{"formula": "NaCaCoH₆", "sg": "F4̄3m, cubic", "xc": "r²SCAN", "E_f [eV atom⁻¹]": -0.49}
{"formula": "Mo₄ReS₉Te", "sg": "Cm, monoclinic", "xc": "r²SCAN", "remark": "doubtful: it includes the strain energy of another functional's geometry", "E_f [eV atom⁻¹]": -0.79}
{"formula": "Y₂Ge₃N₄O₃", "sg": "P4̄2₁m, tetragonal", "xc": "OFR2", "remark": "doubtful: it includes the strain energy of another functional's geometry", "E_f [eV atom⁻¹]": -1.50}
{"formula": "Mg3Rh2Zn4", "sg": "C2/m", "xc": "GGA-PBEsol", "E_f [eV atom⁻¹]": -0.31}
{"formula": "CoMg₇Zn", "sg": "P6̄, hexagonal", "xc": "PET-OMat-S (machine-learned potential)", "E_f [eV atom⁻¹]": 0.04}
{"formula": "Sr₂PdGa₃", "sg": "P6̄m2, hexagonal", "xc": "PET-MAD-S 1.6 (machine-learned potential)", "E_f [eV atom⁻¹]": -0.68}
{"formula": "Co₄Ni₃", "sg": "P6₃/m, hexagonal", "xc": "PET-OMat-S (machine-learned potential)", "E_f [eV atom⁻¹]": 0.00}
{"formula": "La₂Ta₂O₅Se₂", "sg": "I4/mmm, tetragonal", "xc": "HSE", "remark": "doubtful: it includes the strain energy of another functional's geometry", "E_f [eV atom⁻¹]": -2.67}
{"formula": "V₄Pd₅", "sg": "I4/mmm, tetragonal", "xc": "MACE-MPA-0 (machine-learned potential)", "E_f [eV atom⁻¹]": -0.19}
{"formula": "WCoGe", "sg": "P6̄2m, hexagonal", "xc": "GGA-PBEsol", "E_f [eV atom⁻¹]": -0.01}
{"formula": "RhAuIn4", "sg": "P4/mmm", "xc": "GGA-PBEsol", "E_f [eV atom⁻¹]": -0.29}
{"formula": "MgCd₄SeTe₄", "sg": "Cm, monoclinic", "xc": "DFT-LDA", "remark": "doubtful: it includes the strain energy of another functional's geometry", "E_f [eV atom⁻¹]": -0.47}
{"formula": "Ba₅As₂", "sg": "C2/c, monoclinic", "xc": "optB88-vdW", "remark": "doubtful: it includes the strain energy of another functional's geometry", "E_f [eV atom⁻¹]": -0.79}
{"formula": "Mg2HfO4", "sg": "C2/m", "xc": "SevenNet-0 (machine-learned potential)", "E_f [eV atom⁻¹]": -3.04}
{"formula": "LaCeIr₂Ga₆", "sg": "Amm2, orthorhombic", "xc": "GGA-PBEsol", "E_f [eV atom⁻¹]": -0.64}
{"formula": "ordered CoGa₀.₂Al₀.₈", "sg": "P4/mmm, tetragonal", "xc": "PET-OMat-S (machine-learned potential)", "E_f [eV atom⁻¹]": -0.54}
{"formula": "Co2Ni3Cu2", "sg": "Cm", "xc": "r²SCAN", "E_f [eV atom⁻¹]": 0.05}
{"formula": "CsO₃", "sg": "P2₁/c, monoclinic", "xc": "MACE-MPA-0 (machine-learned potential)", "E_f [eV atom⁻¹]": -0.84}
{"formula": "YScTa₂Ir₄Sb₃P", "sg": "Pm, monoclinic", "xc": "GGA-PBEsol", "E_f [eV atom⁻¹]": -0.73}
{"formula": "V₃W₅", "sg": "Im3̄m, cubic", "xc": "AM05", "remark": "doubtful: it includes the strain energy of another functional's geometry", "E_f [eV atom⁻¹]": -0.08}
{"formula": "ScZrNi4Al2", "sg": "P-6m2", "xc": "mBEEF", "remark": "doubtful: it includes the strain energy of another functional's geometry", "E_f [eV atom⁻¹]": -0.68}
{"formula": "Ir₃Pt", "sg": "R3̄m, rhombohedral", "xc": "PET-MAD-S 1.6 (machine-learned potential)", "E_f [eV atom⁻¹]": 0.02}
{"formula": "Ti₂V₁₀CrMo₃", "sg": "Pmmm, orthorhombic", "xc": "HSE", "E_f [eV atom⁻¹]": 0.07}
{"formula": "ordered PdSe₁.₇₅S₀.₂₅", "sg": "P3m1, trigonal", "xc": "HSE06+D3(BJ)", "remark": "doubtful: it includes the strain energy of another functional's geometry", "E_f [eV atom⁻¹]": -0.32}